Compound  Space group  Case  Functional  Remark  Result
gaseous ZrCpCl3  -  name: trichloro(cyclopentadienyl)zirconium  B2GP-PLYP-D3(BJ)//ωB97X-D3(BJ)  not checked against measurements  VIE 9.79 eV; adiabatic ionization potential 9.34 eV; VEA 0.48 eV; adiabatic electron affinity (AEA) 1.00 eV; vertical electron detachment energy of the anion 1.39 eV
reaction 3 CoSi(s) + Si3H8(g) → 3 CoSi2(s) + 4 H2(g)  -  -  r2SCAN+rVV10//rev-vdW-DF2  not checked against measurements  electronic reaction energy ΔE_r -1.46 eV; thermodynamic driving force as ΔG of reaction at 200 °C, each gas at 1 bar -2.92 eV; thermodynamic driving force as ΔG of reaction at 300 °C, each gas at 1 bar -3.19 eV; thermodynamic driving force as ΔG of reaction at 400 °C, each gas at 1 bar -3.47 eV
a-In-Zn-O (cation ratio In:Zn = 1:5)  -  Zn atom (bonded to 4 O; 3.55 Å from the defect) at interstitial H (charge -1; as H on metal; nearest metals Zn at 1.7 Å, Zn at 1.7 Å, In at 2.7 Å, In at 3.0 Å and Zn at 3.0 Å)  r2SCAN  such values missed their lab check; a learned potential made the glass; usually not the lowest form at this charge; the sign means little, as η is near 1  C_Q (e²qQ/h) of ⁶⁷Zn -18.5 MHz; asymmetry parameter η of the electric field gradient tensor 0.90
α-aluminum oxide  -  substitutional Cu impurity at the Al site, neutral charge state, spin moment 2 μ_B, defect density 1×10²⁰ cm⁻³, orientationally averaged  PBEsol (partly with r2SCAN force constants) + T-matrix and Boltzmann transport  the same calculation in r2SCAN missed its lab check; leaves out scattering by the defect's spin or reorientation  phonon thermal conductivity at 200 K 56.1 W m-1 K-1; phonon thermal conductivity at 400 K 22.8 W m-1 K-1; phonon thermal conductivity at 600 K 14.9 W m-1 K-1
wurtzite AlN alloyed with Sc at 16.7% of the cation sites  -  (0001)-oriented film at +1% biaxial strain, single Al₄₀Sc₈N₄₈ special quasirandom structure, monodomain  LDA  not checked against measurements  e33 2.50 C/m²; e31 -0.72 C/m²; e15 -0.25 C/m²; effective piezoelectric stress coefficient e31,f of a clamped film -2.08 C/m²
slab model of the orthorhombic Pca21 HfO₂ (011) surface (free-standing, 8 cation layers)  -  polar along c, each face carrying 1 × 2 F in place of 1 O per 37 Å²  r2SCAN+rVV10  not checked against measurements; it may have no barrier to the lower form; only metastable  average bond length in cation layer 7 from the positive polar surface 2.162 Å; average bond length in cation layer 8 from the positive polar surface 2.067 Å
α-quartz silica  P3₂21  N interstitial defect, M_tot = 1 μ_B at q = -2, M_tot = 0 μ_B at q = -3, metastable state at q = -2  HSE06  one charge is never the lowest (negative U); an unsure charge correction; such values missed their lab check  Franck–Condon energy E_FC in final charge state -2, from the ground-state geometry of initial charge state -3 1.72 eV; Franck–Condon energy E_FC in final charge state -3, from the ground-state geometry of initial charge state -2 2.41 eV
gas-phase dissociative ionization e⁻ + Hf(MeCp)2Me(OMe) → Hf(MeCp)2Me + OCH3⁺ (rearranged) + 2 e⁻  -  -  ωB97M-V//ωB97X-D3(BJ)  not checked against measurements  thermochemical onset at 0 K 11.79 eV
a-In–Ga–Zn–O with cation ratio In:Ga:Zn = 1:3:6  -  O vacancy (charge +1; the missing O was bonded to 1 In, 1 Ga and 2 Zn; nearest metals Ga at 1.9 Å, Zn at 2.0 Å, Zn at 2.3 Å, In at 2.8 Å and Ga at 3.5 Å)  HSE06  not checked against measurements; a learned potential made the glass  energy above the average of the two neighbouring charge states (positive values indicate a form that is never stable) 1.51 eV
the reaction NH3* → NH2* + H* on Ru(0001) precovered with 11.8 O per nm²  -  1.02 nm² cell  r2SCAN+rVV10//rev-vdW-DF2  the same calculation in rev-vdW-DF2 missed its lab check on clean surfaces' barriers; any barrier to entering the layer is left out  energy of the activated complex relative to the reactant in the gas phase 0.20 eV
isolated neutral Cr–Ga atom pair  -  lowest-lying state found, taken as positive with the positive pole at Ga  scalar-relativistic r2SCAN  -  dipole moment with the atoms 0.6 Å apart -3.85 D; dipole moment with the atoms 0.7 Å apart -4.51 D; dipole moment with the atoms 0.8 Å apart -5.05 D; dipole moment with the atoms 0.9 Å apart -4.95 D; dipole moment with the atoms 1 Å apart -5.09 D; dipole moment with the atoms 1.1 Å apart -4.55 D
isolated neutral Cs–Ir atom pair  -  lowest-energy state found, zero impact parameter, as a function of c.m. collision energy  scalar-relativistic ωB97M-V  not checked against measurements; lacks spin-orbit coupling, which matters here  turning-point distance for a collision energy of 1 eV 1.994 Å; turning-point distance for a collision energy of 3 eV 1.894 Å; turning-point distance for a collision energy of 10 eV 1.725 Å; turning-point distance for a collision energy of 30 eV 1.521 Å; turning-point distance for a collision energy of 100 eV 1.264 Å
gas-phase negative ion formation via e⁻ + CF₂ClI → CF₂I⁻ + Cl  -  -  CCSD(T)//ωB97X-D3(BJ)  not checked against measurements  thermochemical onset at 0 K 0.86 eV
amorphous HfF₄ model  -  reaction Hf(OCH3)* + 3 F* → Hf vacancy + HfF3(OCH3)(g) at a top Hf atom (originally bonded to 6 F), 1.39 nm^2 surface supercell  ωB97M-V//r2SCAN+rVV10  not checked against measurements; one site of one small amorphous model  E_des(etch product) 3.38 eV
Ti in place of one Nb atom 1.2 Å below the Si-terminated NbSi2(10-12) surface  -  -  RPBE on rescaled rev-vdW-DF2 geometries  the same calculation in rev-vdW-DF2 missed its lab check on pure metals  Ti_Nb defect formation energy with chemical potentials from solid Ti and solid Nb -0.05 eV; impurity segregation energy, E(this site) − E(same site type 4.1 Å deep) -0.17 eV
hexagonal lanthana  -  substitutional Zr impurity at the La site  r2SCAN with HSE06 band edges  a charge may not be stable; a lower state may be missing; a further charge may be stable; this method missed its lab check  highest stable defect charge state 1 e
N on O's site in amorphous In-Ga-Zn oxide (In:Ga:Zn = 1:3:2)  -  at an O site originally bonded to Ga at 1.86 Å, Ga at 1.89 Å, In at 2.19 Å, Fermi level at the conduction band minimum, against ½N2 and ½O2  HSE06  a learned potential made the glass; not checked against measurements, and a related check on crystals missed; a single hole may be bound too weakly; one site in one model  ΔE_f (charge 0) 5.11 eV
cubic scandium trialuminide (Al₃Sc)  Pm3̄m  substitutional Ar impurity at the Sc site  r2SCAN + defect scattering theory  not checked against measurements  Δρ_0/c in the dilute limit 9.39 μΩ cm per at.%
rupture of the Si–O bond of Si(OH)F₂-OSiH₃ (a molecular model of SiO₂) by F⁻-assisted water attack in aqueous medium  -  with 3 extra explicit water molecules and 1 M etchant, via an associative route  PBE0-D3(BJ)/SMD//B3LYP-D4  this method missed its lab check; the change with temperature is unreliable  log10 of the pseudo-first-order Eyring rate constant per bond in s⁻¹ at 80 °C and 1 mol/L etchant 4.5
cubic iridium (Ir)  Fm3̄m  Ir vacancy  r2SCAN  -  point-defect relaxation volume from a 216-site supercell calculation -5.6 Å^3; distance from the vacancy to the nearest Ir atom 2.68 Å
a-In–Ga–Zn–O with cation ratio In:Ga:Zn = 4:2:3  -  O atom (of a hydroxyl; neighbours In at 2.08 Å (which has 6 O), In at 2.18 Å (5 O), Zn at 2.27 Å (5 O); H at 1.010 Å; 1.01 Å from the defect) at interstitial H (charge +1; as a hydroxyl; nearest metals Zn at 2.5 Å, Zn at 2.5 Å, In at 2.5 Å, Ga at 2.8 Å and Ga at 2.8 Å), 1 eV line broadening, absolute energy scale set by the measured peak of ZnO  LAK with a full core hole on r2SCAN geometries  such values missed their lab check; a learned potential made the glass  oxygen K-edge photoabsorption onset (defined by σ reaching 0.25 Mb) 532.60 eV; centre of gravity of the oxygen K-edge X-ray absorption spectrum over 528–548 eV 539.72 eV; O K-edge XANES peak energy (peak 1 of 3) 533.4 eV; O K-edge NEXAFS peak energy (2nd peak out of 3) 536.7 eV; O K-edge absorption peak energy (3rd of 3 peaks) 540.1 eV
cobalt-doped Hf₀.₅Zr₀.₅O₂, antipolar orthorhombic phase (Pbca), 6.25% of cation sites doped, 3.12% of oxygen sites vacant as compensation  -  zero external stress, random alloy modelled by one Hf₁₅Zr₁₅Co₂O₆₂ SQS  LDA  not checked against measurements  energy referenced to the polar Pca21 structure -13.0 meV per formula unit
gas-phase dissociation GeH2(vinyl) → GeH(vinyl) + H  -  -  CCSD(T)//ωB97X-D3(BJ)  not checked against measurements  bond dissociation energy at 0 K 2.33 eV
isolated neutral He–Lu atom pair  -  putative electronic ground state  scalar-relativistic r2SCAN  -  energy separation of the two lowest-lying electronic configurations found at an internuclear distance of 2.4 Å 0.17 eV; energy separation of the two lowest-lying electronic configurations found at an internuclear distance of 2.6 Å 0.13 eV; energy separation of the two lowest-lying electronic configurations found at an internuclear distance of 2.8 Å 0.09 eV; energy separation of the two lowest-lying electronic configurations found at an internuclear distance of 3 Å 0.07 eV; energy separation of the two lowest-lying electronic configurations found at an internuclear distance of 3.25 Å 0.04 eV